Computed values

orthorhombic silicon dioxide (Pna21), (010) facet, 7.1 Å film / PBE (remark: doubtful: it includes the strain energy of another functional's geometry) / surface energy: 1.82 J/m2 [experiment: SiO2 (amorphous): mean surface energy = 0.26 J/m² (296 K, total surface energy (enthalpy), heat of solution)]
BiSbS2I2 (Pmc21), sheet, 2 layers / HSE06 / electron affinity: 4.47 eV
HfC (P63mc), N substituting for C (site 2 of 2), 1 in 16 / PBE (remark: doubtful) / net spin moment of the cell: 0.267 μB / largest spin moment on one atom: 0.012 μB
orthorhombic NiCoB2 (Pmn21), (100) facet, 8.9 Å film / PBEsol / density of states at the Fermi level: 0.585 states/eV per atom
orthorhombic Ni2Pd4Si3 (Amm2), (010) facet, 21.2 Å film / PBEsol / density of states within about 0.2 eV of the Fermi level: 0.260 states/eV per atom
monoclinic Hf2SSeTe2 (Cm), chlorine substitutional on sulfur (Cl_S) (site 2 of 2), 1 in 4 / optB88-vdW (remark: doubtful: it includes the strain energy of another functional's geometry) / substitution energy: 0.31 eV
rhombohedral antimony(III) sulfide (R-3m), two-dimensional (2D) nanosheet, 1 layer / LDA / electron effective mass: 0.15 m_e
ZnSn2O3, neutral oxygen-site vacancy (V_O) (next to 1 Sn and 3 Zn) in a sheet, 36-atom cell / r²SCAN (remark: doubtful: it relaxed to a cell whose proportions differ from the given one's by over 8%) / calculated widest gap near the Fermi level: 2.125 eV / calculated gap between filled and empty levels: 2.125 eV
trigonal Al3P2As (P3m1), (11-20) facet, 3.9 Å film / AM05 (remark: doubtful: it includes the strain energy of another functional's geometry) / surface energy: 0.73 J/m2
monoclinic ZrLa2BaO6 (P21/c), (001) facet, 12.0 Å film / MACE-MPA-0 (machine-learned potential) / surface energy: 0.48 J/m2
orthorhombic Al2Ga3P4As (Imm2), (100) facet, 3.9 Å film / PBE / electron affinity: 3.68 eV
ZrTiSi4 (P21/m), Ta substituting for Zr, 1 in 4 / PBE / density of states within about 0.4 eV of the Fermi level: 0.318 states/eV per atom
orthorhombic GeSiO4 (Cmmm), neutral silicon-site vacancy (V_Si), 24-atom cell / PBE (remark: doubtful: the moment doesn't fit the electron count, so bands are partly filled on this k-mesh) / calculated widest gap near the Fermi level: 2.716 eV / calculated gap between filled and empty levels: 0.000 eV
monoclinic hafnium trisulphide (P21/m) / r²SCAN+D3(BJ) / mean spacing of the layers: 8.876 Å
W2Si3Ge (Amm2), (010) surface, 4.6 Å film / LDA / calculated band gap: 0.00 eV
hexagonal AlPdY (P-62m) / PBEsol / density of states within about 0.4 eV of the Fermi level: 0.652 states/eV per atom